Simulation summary

## InRh5Si2Y2 [P4/mbm]
r²SCAN results
formation energy: -1.0 eV per atom

## perovskite CaH3Rb
GW (G0W0@r²SCAN) results
calculated band gap: 6.2 eV